First-principles data

| compound | symmetry | system | theory | avg. distance from Hf to its 12 NNs [Å] |
|---|---|---|---|---|
| MgHfZrIn | Pmmm | superlattice period 2 + 2 | r²SCAN | 3.115 |